Compound, Symmetry, System, Method, Remark, Result
Cu_Ga with added H near the a-SiO2/a-InGaZnO4 interface, -, "depth in a-InGaZnO4 = 2.8 Å, relative to interface 1", TASK, one site in one model; shallow levels aren't counted, "energetically favored charge state with the Fermi level at the top of the valence band of amorphous InGaZnO4 1 e; q(E_F = E_CBM), a-InGaZnO4 -1 e"
H-decorated V_O near the interface between the (100) face of orthorhombic Hf0.5Zr0.5O2 and amorphous SiO2, -, "in o-Hf0.5Zr0.5O2, 1.8 Å away from interface 2", DFT-r2SCAN, one site in one model; the passivant doesn't stay bonded at the defect; its depth differs with its charge; not checked against measurements, "passivation energy referenced to molecular H2, negative when exothermic, with E_F at mid-gap of orthorhombic Hf0.5Zr0.5O2 -0.62 eV"
Zn atom occupying an Pd site in amorphous Pd80Si20, -, site-averaged, RPBE on r2SCAN geometries, not checked against measurements; a learned potential made the glass; some hops end in hardly any well; only 2 sites gave a value; sites were chosen for an easy hop of the host's atom, vacancy-mediated migration barrier into an adjacent Pd vacancy 0.13 eV
cubic C, Fd-3m, "defect pair of a substitutional aluminum dopant and the carbon self-interstitial, most favourable atomic arrangement for each defect charge", DFT-r2SCAN, the spin is unsure, (0/−) defect level above the top of the valence band 1.83 eV; pressure coefficient of the energy separation from the VBM up to the (0/-1) level 10 meV/GPa; rate of change with pressure of E_C − E_T for the (0/-1) level -5 meV/GPa
cubic AlNb3, Pm-3n, "free-standing (100) slab, 1.24 nm thick,, 9 atomic layers thick, Al/Nb-terminated on both sides, at 300 K, current parallel to the better-conducting in-plane <100> axis", RPBE on rescaled r2SCAN geometries, not checked against measurements; functionals differ widely on its moments, "ballistic Landauer conductance per width 8.30 G₀/nm; ballistic conductance per unit cross-sectional area 0.517 ×10¹⁵ S/m²; ballistic conductance per unit area normalised by its bulk value 0.538; conductivity ratio σ/σ_bulk assuming equal, constant relaxation times 0.422"
bare m-ZrO2(-111) surface, -, "C atom (bonded to 3 H and S) of intact adsorbed MeSH, areal coverage of 0.75 per square nanometer", HSE06 ΔSCF on r2SCAN+rVV10 geometries, "its lab check passed, but had no case like this; at best metastable, as a reacted form is lower", "C 1s core ionization energy (relative to the vacuum level of the surface with no adsorbate, calibrated using one experimental peak) 290.92 eV"
"Pca2₁ HfO2 with 6.25% Gd on cation sites, compensated by vacancies on 1.56% of O sites", -, "biaxially strained (+2%) (111) film, single Hf30Gd2O63 SQS, coherent polarization reversal, O-crossing path through Pbcm (cation planes traversed)", DFT-r2SCAN, not checked against measurements, activation barrier for ferroelectric switching 182.0 meV per formula unit; total energy change on polarization reversal with the dopant configuration frozen -1.4 meV per formula unit; switched charge density along c divided by two (P_s) 72.1 μC/cm2
a-InZnO (In:Zn = 2:1), -, "O atom (bonded to 3 In at 2.08 to 2.13 Å), no defects, quench #8", HSE06 on r2SCAN geometries, such values missed their lab check; a learned potential made the glass, NQCC C_Q for ¹⁷O 3.80 MHz
diamond cubic Si, Fd-3m, "S on Si's site next to interstitial Ni, charge +2", DFT-r2SCAN, such values missed their lab check; one k-point can split like atoms by about 0.3 eV; the frozen core may make Si's shifts 10 to 20% too large, "Si 2p binding energy shift relative to defect-free bulk in the initial-state approximation (single atom 3.5 Å from the defect centre) 0.65 eV; initial-state Si 2p BE shift vs. pristine bulk (one atom at 3.6 Å from the defect center, lower-valued of 2 distinct environments there) 0.61 eV; initial-state chemical shift of the silicon 2p binding energy, referenced to the perfect lattice, for the atom with the higher value of 2 distinct kinds lying 3.6 Å from the centre of the defect 0.76 eV; Si 2p binding energy shift relative to defect-free bulk in the initial-state approximation (single atom 3.7 Å from the defect centre) 0.58 eV; initial-state Si 2p BE shift vs. the perfect crystal (avg. of 2 atoms, 4.0 Å from defect center) 0.53 eV; Si 2p binding energy shift relative to defect-free bulk in the initial-state approximation (single atom 4.3 Å from the defect centre) 0.52 eV"
Ga vacancy (V_Ga) near the heterojunction of pseudomorphic Al0.5Ga0.5N with GaN(0001), -, "Ga-polar (0001) GaN/Al0.5Ga0.5N interface 1, 1.6 Å into the Al0.5Ga0.5N, site with 4 N bonds", DFT-HSE06, one site in one model; the defect moves or rebonds away from this site, "M_tot (spin) for charge state +3 0.00 Bohr magnetons; d_min(N–N) across the vacancy, q = +3 1.27 Å"
breakdown of Hf(HI)(NH)I2 already adsorbed on Hf/N-terminated HfN(100) into Hf(NH)I2* and HI*, -, -, rev-vdW-DF2, this method missed its lab check; freeing the products takes more than this barrier; a reactant or product has no intact minimum, "forward barrier E_a,fwd, referenced to the adsorbed reactant 0.19 eV"
InAl3P4, P-43m, "Bi on P's site, an ordered alloy", DFT-HSE06, "spin-orbit coupling matters here, and is left out; the host's gap may be too narrow", (+/0) defect level above the top of the valence band 0.22 eV; (+/0) defect level below the bottom of the conduction band 2.18 eV
"bare tetragonal SrTiO3(001), SrO-ended", -, "ordered monolayer of the phosphonic acid C18H39O3P (R-PO(OH)2 → RPO3H* + H*, R = octadecyl, H* on a surface anion), molecules packed at 3.3 per nm², 1 to a cell", r2SCAN+rVV10 on rev-vdW-DF2 geometries, "not checked against measurements; protons moved, so the layer isn't quite the equation's product; includes a rearrangement of the surface", reaction energy per molecule relative to the uncoated surface and gas-phase molecules (negative = favorable) -4.80 eV
"ring species C(CH3)(Si)CHCHCHCH adsorbed on HfSi(210) with Si as the outermost layer (b axis shortest, a axis longest)", -, -, rev-vdW-DF2, "some starts fell apart, so it may be short-lived", net Bader charge of the adsorbate -0.55 e; work function change upon adsorption at one adsorbate per 1.07 nm² -0.44 eV; highest harmonic vibrational frequency of the adsorbate 3133 cm-1
AlN(10-10) with full NH2 coverage of the surface Al sites and full H coverage of the surface N sites (one per site), -, "reaction N-AlMe(OiPr)* + NH2 → N-Al(NH2)(OiPr)* + Me (ligand's substitution by a radical; following N-H* + AlMe2(OiPr) → N-AlMe(OiPr)* + CH4; the grafted Al is bonded to one N and one NH2 of the surface), in-plane supercell area 0.93 nm²", RPBE//r2SCAN+rVV10, not checked against measurements, barrier height referenced to the adsorbed state 1.21 eV; E_TS relative to separated reactants 1.23 eV; reverse activation barrier measured from the adsorbed final state 2.30 eV
luzonite AlAs4Ga3, -, "gallium-site molybdenum, ordered phase of the alloy", DFT-HSE06, less sure for a partly filled d or f shell, (+/0) defect level above the top of the valence band 0.85 eV; (+/0) defect level below the bottom of the conduction band 0.82 eV; (0/−) defect level above the top of the valence band 1.37 eV; (0/−) defect level below the bottom of the conduction band 0.31 eV
crystalline LaCl3, P63/m, etch reaction LaCl3(s) + H2(g) → LaHCl2(g) + HCl(g), rev-vdW-DF2//r2SCAN+rVV10, only r2SCAN+rVV10 has a lab check's verdict, overall reaction energy per removed atom 5.61 eV
a-GaZnO (Ga:Zn = 2:1), -, "O atom (bonded to 2 Ga and 1 Zn; 2.85 Å from the defect) at interstitial H (charge -1; as a hydroxyl; nearest metals Ga at 2.5 Å, Zn at 2.5 Å, Zn at 2.5 Å, Ga at 3.0 Å and Ga at 3.0 Å)", HSE06 on r2SCAN geometries, such values missed their lab check; a learned potential made the glass; metals trap two of the electrons; includes a lasting rearrangement of the glass, NQCC C_Q for ¹⁷O 5.14 MHz
cubic La2O3, Ia-3, interstitial titanium, DFT-HSE06, a lower state may be missing; less sure for a partly filled d or f shell; r2SCAN misplaces the host's 4f levels; the host's gap may be too narrow; this method missed its lab check, (+/0) defect level above the top of the valence band 4.48 eV; (+/0) defect level below the bottom of the conduction band 0.47 eV
the reaction CH2C(O)CHCC* → CH2CCHCC* + O* on Al-terminated NiAl(100), -, -, harmonic transition-state theory on rev-vdW-DF2, this method missed its lab check on barriers; no saddle was found on the path, log10 k_f(200 °C) in s⁻¹ 5.1; log10 k_f(300 °C) in s⁻¹ 6.6; log10 k_f(400 °C) in s⁻¹ 7.8; log10 of the reverse reaction rate per site in s⁻¹ at unit coverages and 300 °C 4.1
bixbyite In2O3, Ia-3, "defect pair of indium-site gallium and oxygen-site nitrogen, charge 0, spin 1/2, on the In site with 6 O at a mean 2.19 Å, about C1 symmetry, nucleus: N with 1 Ga at 2.00 Å and 3 In at 2.18 to 2.49 Å, part of the defect and with the most spin", DD-PBE0 on HSE06 geometries, -, isotropic part of the nitrogen-14 hyperfine tensor 24.2 MHz; ¹⁴N anisotropic hyperfine constant b (A∥ = a + 2b) 37.0 MHz; ¹⁴N quadrupole coupling constant e²qQ/h 4.95 MHz; N↑ − N↓ in the atom's Voronoi cell 0.836 electrons
gas-phase dissociative ionization e⁻ + Cu(thd)2 → Cu(thd) + thd⁺ (rearranged) + 2 e⁻, -, "thd: 2,2,6,6-tetramethyl-3,5-heptanedionato", r2SCAN-D4//ωB97X-D3(BJ), not checked against measurements, thermochemical threshold at 0 K 9.73 eV
"In-Ga-Zn oxide (amorphous, 2:1:3 metal atomic ratio)", -, "O atom (bonded to 3 In and 1 Zn at 2.07 to 2.36 Å), no defects, quench #3", HSE06 on r2SCAN geometries, such values missed their lab check; a learned potential made the glass, NQCC C_Q for ¹⁷O 2.79 MHz
excess Ag atom in non-crystalline AlN, -, "charge state q = -1, electron chemical potential at midgap, average over the cells' most stable sites", HSE06 on r2SCAN geometries, not checked against measurements; a learned potential made the glass, incorporation energy relative to an isolated Ag atom 0.73 eV
wurtzite GaN, P63mc, "Zn on Ga's site next to interstitial Li, charge 0, atom: Li with 5 N at 1.93 to 2.50 Å, 1 Zn at 2.24 Å and 5 Ga at 2.32 to 2.50 Å, part of the defect", HSE06 ΔSCF on r2SCAN geometries, "such values missed their lab check, which had only other elements", Li 1s BE shift referenced to the lithium-on-gallium defect with charge -2 3.47 eV
Ni at the coincidence boundary between Ru (0001) and TiN (001), -, "1 solute per 1.01 nm², 16:11 surface unit cell match, twist angle 4.3°, TiN strain 3.1% and -0.2%", RPBE, "the same calculation in r2SCAN missed its lab check; an idealized interface, with no sites tried inside the TiN", "Rice-Wang embrittlement energy per solute atom, signed negative for embrittlers and positive for cohesion enhancers, solute ending up on the Ru fracture surface 0.62 eV"
gas-phase oxidative-addition pathway from RhH(PF3)3 + CH4 to RhH2(CH3)(PF3)3, -, -, ωB97X-D3(BJ), -, entropy change from separated reactants to the transition state on the singlet potential energy surface at 298 K and 1 bar -133.0 J/(mol K); ZPE correction to the singlet barrier height measured from the isolated reactants 0.1 kJ/mol
neutral aqueous hydrolysis of SiF3–OSi(OH)3 (a cluster mimicking SiO2) at the Si–O bond, -, "associative route in pure H₂O, 2 explicit waters in addition to the reactants", ωB97M-V/SMD//B3LYP-D4, this method missed its lab check, Gibbs free energy of activation ΔG‡ at 25 °C for the greatest climb from the reactants or any previously reached minimum 34.4 kJ/mol; log10 of the Eyring rate constant per bond (s⁻¹) in pure water at 25 °C 6.8
bare Mo(110), -, "band of the symmetric Mo-C stretch of C bonded to three Mo and O (one mode per cell) at the reacting site after the step Ru(dmbd)(CO)3 → Ru(dmbd)(CO)2* + CO* (dmbd = 2,3-dimethylbutadiene), 1.1 nm² cell", r2SCAN+rVV10, not checked against measurements; the product may have lower forms, absolute IR intensity A per cell (E-field perpendicular to the surface) 0.1 km/mol
interstitial H near the a-Al2O3/a-SiO2 interface, -, "3.0 Å inside a-Al2O3 from interface 1, coordinated by 1 O (q = +1) or 2 Al (q = -1)", HISS, one site in one model; its depth differs with its charge; the same calculation in HSE06 missed its lab check, (+1/-1) charge transition level above the VBM of amorphous Al2O3 4.46 eV
S in place of one Ti atom 2.8 Å below the Si/Ti-terminated C54-TiSi2(131) surface, -, "axes a < b < c, S relaxes off the site", BEEF-vdW on rescaled rev-vdW-DF2 geometries, "the same calculation in rev-vdW-DF2 missed its lab check on pure metals; metastable, as a structure with a displaced host atom lies lower", "S-for-Ti substitutional energy with μ(S) = E(H2S, gas) − E(H2, gas) and μ(Ti) = E(solid Ti) per atom 3.85 eV; impurity segregation energy, E(this site) − E(same site type 4.6 Å deep) 0.10 eV"
wurtzite OZn, P6_3mc, "zinc-site platinum, μ_tot(q = +2) = 2 μB, μ_tot(q = +1) = 1 μB", HISS, "the spin is unsure; such barriers missed their lab check, and real ones can be far lower", "Marcus electron-capture barrier, q = +2 0.46 eV; ΔE_b for hole capture, q = +1 (classical, from potential energy curves along the configuration coordinate) 0.01 eV; Marcus-theory energy barrier to hole capture, initial charge +1 0.00 eV"